First-principles data

According to DFT (PBEsol), a neutral vacant Sc site (Va_Sc) (next to 1 C, 3 Cl and 2 O) in a sheet of Sc₄COCl₄ (20-atom supercell) has a density of electronic states g(E) within roughly 0.4 eV on either side of the Fermi level of 0.197 states/eV per atom. At the WC level, Fe2NiAl3 in P-3m1 (remark: doubtful) shows a density of electronic states g(E) within roughly 0.4 eV on either side of the Fermi level of 0.576 states/eV per atom. At the WC level, face-centered cubic palladium (remark: doubtful) shows a density of electronic states g(E) within roughly 0.4 eV on either side of the Fermi level of 1.663 states/eV per atom. According to rev-vdW-DF2, Hf₄ZrC₅ in Immm, No. 71 has a density of electronic states g(E) within roughly 0.4 eV on either side of the Fermi level of 0.149 states/eV per atom. At the DFT (r2SCAN) level, YAuGe in Cmc2₁, No. 36 (remark: doubtful) shows a density of electronic states g(E) within roughly 0.4 eV on either side of the Fermi level of 0.158 states/eV per atom. According to DFT (r2SCAN), Sc substituting for Ti in 1T-TiSe2 in P-3m1 (under -3.6% of biaxial strain in the (0001) plane, 1 in 9) has a density of electronic states g(E) within roughly 0.4 eV on either side of the Fermi level of 0.272 states/eV per atom. According to r²SCAN+rVV10, Ge₂Si₃C₃Sn₂ in P3m1, No. 156 has a density of electronic states g(E) within roughly 0.4 eV on either side of the Fermi level of 0.079 states/eV per atom. At the PBE+D3(BJ) level, a Sb-on-Nb substitution (Sb_Nb) in NbWS₂Se₂ in P3m1, No. 156 (1 out of 4) shows a density of electronic states g(E) within roughly 0.4 eV on either side of the Fermi level of 0.274 states/eV per atom.